Computed values

compound  symmetry  theory  energy of formation [eV/atom]
Cd3Sc3P3SeS2  Cm  DFT (LDA)  -0.83
Cs2NaZnF6  Fm-3m  r²SCAN+SOC  -2.62